Simulation summary

crystal; symmetry; system; method; remark; result
Ca3InAs2N; Immm, no. 71; holes; r2SCAN+SOC; The undoped crystal's own electrons and holes change the coefficient by 10 μV/K or more up to 10¹⁹ per cm³ at 300 K, up to 10²⁰ at 600 K and up to 10²⁰ at 900 K, and the second set's often at heavier doping and lower temperature too. Those values, of which some even have their sign reversed, hang on the gap, and on giving electrons and holes the same relaxation time. r2SCAN usually makes a gap too narrow. HSE06 gives these bands a gap of 0.02 eV; "thermopower S with 1e+18 carriers/cm³ at 600 K -90 μV/K; thermopower S with 1e+19 carriers/cm³ at 600 K -46 μV/K; thermopower S with 1e+20 carriers/cm³ at 600 K 153 μV/K; thermopower S with 1e+21 carriers/cm³ at 600 K 83 μV/K"
ordered CdTe0.5S0.5; P-4m2, no. 115; electron carriers; r2SCAN+SOC; -; "thermopower S with 1e+18 carriers/cm³ at 600 K -315 μV/K; thermopower S with 1e+19 carriers/cm³ at 600 K -142 μV/K; thermopower S with 1e+20 carriers/cm³ at 600 K -48 μV/K"
LaSbF8; P21/m; holes; r2SCAN+SOC; The holes are so heavy that they may hop rather than move in bands, which the calculation assumes; "thermopower S with 1e+18 carriers/cm³ at 600 K 833 μV/K; thermopower S with 1e+19 carriers/cm³ at 600 K 634 μV/K; thermopower S with 1e+20 carriers/cm³ at 600 K 436 μV/K; thermopower S with 1e+21 carriers/cm³ at 600 K 235 μV/K"
BiAlTeO6; P312, no. 149; electron carriers; HSE06+SOC; -; "thermopower S with 1e+18 carriers/cm³ at 600 K -564 μV/K; thermopower S with 1e+19 carriers/cm³ at 600 K -368 μV/K; thermopower S with 1e+20 carriers/cm³ at 600 K -192 μV/K; thermopower S with 1e+21 carriers/cm³ at 600 K -72 μV/K"
Ba3SrSb2O9; P-1, no. 2; holes; r2SCAN+SOC; The holes are so heavy that they may hop rather than move in bands, which the calculation assumes; "thermopower S with 1e+18 carriers/cm³ at 600 K 788 μV/K; thermopower S with 1e+19 carriers/cm³ at 600 K 589 μV/K; thermopower S with 1e+20 carriers/cm³ at 600 K 391 μV/K; thermopower S with 1e+21 carriers/cm³ at 600 K 193 μV/K"
Ca2Al2O5; Ima2; electrons; r2SCAN+SOC; -; "thermopower S with 1e+18 carriers/cm³ at 600 K -492 μV/K; thermopower S with 1e+19 carriers/cm³ at 600 K -297 μV/K; thermopower S with 1e+20 carriers/cm³ at 600 K -124 μV/K"
ilmenite AgSbO3; R-3; holes; r2SCAN+SOC; The undoped crystal's own electrons and holes change the coefficient by 10 μV/K or more up to 10¹⁹ per cm³ at 600 K and up to 10²⁰ at 900 K, and the second set's often at heavier doping and lower temperature too. Those values, of which some even have their sign reversed, hang on the gap, and on giving electrons and holes the same relaxation time. r2SCAN usually makes a gap too narrow. HSE06 gives these bands a gap of 1.79 eV; "thermopower S with 1e+18 carriers/cm³ at 600 K 71 μV/K; thermopower S with 1e+19 carriers/cm³ at 600 K 605 μV/K; thermopower S with 1e+20 carriers/cm³ at 600 K 425 μV/K; thermopower S with 1e+21 carriers/cm³ at 600 K 226 μV/K"
Na3AlAs2; Ibam, no. 72; holes; HSE06+SOC; -; "thermopower S with 1e+18 carriers/cm³ at 600 K 730 μV/K; thermopower S with 1e+19 carriers/cm³ at 600 K 531 μV/K; thermopower S with 1e+20 carriers/cm³ at 600 K 334 μV/K; thermopower S with 1e+21 carriers/cm³ at 600 K 145 μV/K"
AgBS2; R3c, no. 161; holes; HSE06+SOC; -; "thermopower S with 1e+18 carriers/cm³ at 600 K 683 μV/K; thermopower S with 1e+19 carriers/cm³ at 600 K 485 μV/K; thermopower S with 1e+20 carriers/cm³ at 600 K 287 μV/K; thermopower S with 1e+21 carriers/cm³ at 600 K 101 μV/K"
ZnSc2Se4; Fd-3m, no. 227; holes; r2SCAN+SOC; The undoped crystal's own electrons and holes change the coefficient by 10 μV/K or more up to 10¹⁸ per cm³ at 600 K and up to 10¹⁹ at 900 K, and the second set's often at heavier doping and lower temperature too. Those values, of which some even have their sign reversed, hang on the gap, and on giving electrons and holes the same relaxation time. r2SCAN usually makes a gap too narrow. HSE06 gives these bands a gap of 0.85 eV; "thermopower S with 1e+18 carriers/cm³ at 600 K 206 μV/K; thermopower S with 1e+19 carriers/cm³ at 600 K 362 μV/K; thermopower S with 1e+20 carriers/cm³ at 600 K 185 μV/K; thermopower S with 1e+21 carriers/cm³ at 600 K 67 μV/K"
BaAgAuSiTe4; C2, no. 5; electron carriers; r2SCAN+SOC; The undoped crystal's own electrons and holes change the coefficient by 10 μV/K or more up to 10¹⁸ per cm³ at 300 K, up to 10¹⁹ at 600 K and up to 10²⁰ at 900 K, and the second set's often at heavier doping and lower temperature too. Those values, of which some even have their sign reversed, hang on the gap, and on giving electrons and holes the same relaxation time. r2SCAN usually makes a gap too narrow. HSE06 gives these bands a gap of 0.44 eV; "thermopower S with 1e+18 carriers/cm³ at 600 K -26 μV/K; thermopower S with 1e+19 carriers/cm³ at 600 K -233 μV/K; thermopower S with 1e+20 carriers/cm³ at 600 K -140 μV/K; thermopower S with 1e+21 carriers/cm³ at 600 K -55 μV/K"
Tl2TeCl6; Fm-3m; electrons; r2SCAN+SOC; -; "thermopower S with 1e+18 carriers/cm³ at 600 K -657 μV/K; thermopower S with 1e+19 carriers/cm³ at 600 K -459 μV/K; thermopower S with 1e+20 carriers/cm³ at 600 K -266 μV/K; thermopower S with 1e+21 carriers/cm³ at 600 K -95 μV/K"
GaPO4 (gallium orthophosphate); C222_1, no. 20; holes; HSE06+SOC; The holes are so heavy that they may hop rather than move in bands, which the calculation assumes; "thermopower S with 1e+18 carriers/cm³ at 600 K 841 μV/K; thermopower S with 1e+19 carriers/cm³ at 600 K 642 μV/K; thermopower S with 1e+20 carriers/cm³ at 600 K 444 μV/K; thermopower S with 1e+21 carriers/cm³ at 600 K 246 μV/K"
La2Ti3O9; P-1, no. 2; holes; r2SCAN+SOC; -; "thermopower S with 1e+18 carriers/cm³ at 600 K 762 μV/K; thermopower S with 1e+19 carriers/cm³ at 600 K 563 μV/K; thermopower S with 1e+20 carriers/cm³ at 600 K 365 μV/K; thermopower S with 1e+21 carriers/cm³ at 600 K 171 μV/K"
Cu2GaBSe4; I-4, no. 82; electron carriers; r2SCAN+SOC; -; "thermopower S with 1e+18 carriers/cm³ at 600 K -355 μV/K; thermopower S with 1e+19 carriers/cm³ at 600 K -185 μV/K; thermopower S with 1e+20 carriers/cm³ at 600 K -112 μV/K"
Bi3In5S12; C2/m, no. 12; electron carriers; HSE06+SOC; -; "thermopower S with 1e+18 carriers/cm³ at 600 K -620 μV/K; thermopower S with 1e+19 carriers/cm³ at 600 K -422 μV/K; thermopower S with 1e+20 carriers/cm³ at 600 K -226 μV/K; thermopower S with 1e+21 carriers/cm³ at 600 K -66 μV/K"
MgSiF6; R-3; holes; HSE06+SOC; The holes are so heavy that they may hop rather than move in bands, which the calculation assumes; "thermopower S with 1e+18 carriers/cm³ at 600 K 912 μV/K; thermopower S with 1e+19 carriers/cm³ at 600 K 713 μV/K; thermopower S with 1e+20 carriers/cm³ at 600 K 515 μV/K; thermopower S with 1e+21 carriers/cm³ at 600 K 316 μV/K"
zinc-blende GaN; F-43m; holes; HSE06+SOC; -; "thermopower S with 1e+18 carriers/cm³ at 600 K 714 μV/K; thermopower S with 1e+19 carriers/cm³ at 600 K 516 μV/K; thermopower S with 1e+20 carriers/cm³ at 600 K 320 μV/K; thermopower S with 1e+21 carriers/cm³ at 600 K 139 μV/K"
InSe (indium monoselenide); I4/mmm, no. 139; electron carriers; r2SCAN+SOC; The undoped crystal's own electrons and holes change the coefficient by 10 μV/K or more up to 10²⁰ per cm³ at 300 K, up to 10²⁰ at 600 K and up to 10²⁰ at 900 K, and the second set's often at heavier doping and lower temperature too. Those values hang on the overlap, and on giving electrons and holes the same relaxation time. r2SCAN can close a real gap. HSE06 gives these bands a gap of 0.13 eV; "thermopower S with 1e+18 carriers/cm³ at 600 K -21 μV/K; thermopower S with 1e+19 carriers/cm³ at 600 K -28 μV/K; thermopower S with 1e+20 carriers/cm³ at 600 K -81 μV/K; thermopower S with 1e+21 carriers/cm³ at 600 K -41 μV/K"
GeSb2Se4; R-3m, no. 166; electron carriers; r2SCAN+SOC; The undoped crystal's own electrons and holes change the coefficient by 10 μV/K or more up to 10¹⁹ per cm³ at 600 K and up to 10¹⁹ at 900 K, and the second set's often at heavier doping and lower temperature too. Those values, of which some even have their sign reversed, hang on the gap, and on giving electrons and holes the same relaxation time. r2SCAN usually makes a gap too narrow. HSE06 gives these bands a gap of 0.30 eV; "thermopower S with 1e+18 carriers/cm³ at 600 K -100 μV/K; thermopower S with 1e+19 carriers/cm³ at 600 K -228 μV/K; thermopower S with 1e+20 carriers/cm³ at 600 K -123 μV/K"
rhombohedral BaBiO3; R-3; electrons; r2SCAN+SOC; The undoped crystal's own electrons and holes change the coefficient by 10 μV/K or more up to 10¹⁸ per cm³ at 300 K, up to 10¹⁹ at 600 K and up to 10²⁰ at 900 K, and the second set's often at heavier doping and lower temperature too. Those values hang on the gap, and on giving electrons and holes the same relaxation time. r2SCAN usually makes a gap too narrow. HSE06 gives these bands a gap of 0.67 eV; "thermopower S with 1e+18 carriers/cm³ at 600 K -103 μV/K; thermopower S with 1e+19 carriers/cm³ at 600 K -202 μV/K; thermopower S with 1e+20 carriers/cm³ at 600 K -144 μV/K; thermopower S with 1e+21 carriers/cm³ at 600 K -47 μV/K"
MgBeSe2; Cm; holes; HSE06+SOC; -; "thermopower S with 1e+18 carriers/cm³ at 600 K 612 μV/K; thermopower S with 1e+19 carriers/cm³ at 600 K 416 μV/K; thermopower S with 1e+20 carriers/cm³ at 600 K 233 μV/K; thermopower S with 1e+21 carriers/cm³ at 600 K 100 μV/K"
BaYCuTeSe2; Cmcm, no. 63; electron carriers; HSE06+SOC; -; "thermopower S with 1e+18 carriers/cm³ at 600 K -522 μV/K; thermopower S with 1e+19 carriers/cm³ at 600 K -326 μV/K; thermopower S with 1e+20 carriers/cm³ at 600 K -145 μV/K"
beta-GeS2; P21/c; electrons; r2SCAN+SOC; -; "thermopower S with 1e+18 carriers/cm³ at 600 K -614 μV/K; thermopower S with 1e+19 carriers/cm³ at 600 K -415 μV/K; thermopower S with 1e+20 carriers/cm³ at 600 K -218 μV/K; thermopower S with 1e+21 carriers/cm³ at 600 K -47 μV/K"